Crystal & Space group & Theory & Remark & E_form [eV/atom] & measured \\
\hline
Ti₆IrGa₂ & P-62m & DFT-LDA & doubtful: it includes the strain energy of another functional's geometry & -0.47 & - \\
RuCoSi & P4/nmm & GGA-PBEsol & - & -0.41 & - \\
Ba3SiSe & Imma & HSE & - & -1.00 & - \\
AgNCO & Cm & HSE06+D3(BJ) & doubtful: it includes the strain energy of another functional's geometry & -0.17 & - \\
Sc₃InAlN₅ & R3m & PET-MAD-S 1.6 (machine-learned potential) & - & -1.56 & - \\
InNi4Ga3 & R-3m & r²SCAN & - & -0.29 & - \\
MoNi₉Bi₂ & P4/mmm & MS2 & doubtful: it includes the strain energy of another functional's geometry & 0.14 & - \\
RbKHgSb & P-3m1 & GGA-PBEsol & - & -0.27 & - \\
Mn₂FeMoO₆ & R3 & HSE & doubtful: it includes the strain energy of another functional's geometry & -1.75 & - \\
Ta5Hf4Ni & P4/mmm & HSE & - & 0.14 & - \\
AgTaI6 & C2/m & DFT-LDA & doubtful: it includes the strain energy of another functional's geometry & -0.74 & - \\
AgGaSe₂ & P4₂/m & LAK & - & -0.50 & AgGaSe2 (I-42d): formation enthalpy -0.6203 eV/atom (298 K, EMF) \\
LaZr₂Ge & Cmcm & GGA-PBEsol & - & -0.51 & - \\
Co₃GeTe₂ & P6₃/mmc & rev-vdW-DF2 & - & -0.15 & - \\
PtAu₄Ag₄ & I4/mmm & GGA-PBEsol & - & -0.04 & - \\
Cr₆InP & Pm-3 & RPA@r2SCAN & - & 0.06 & - \\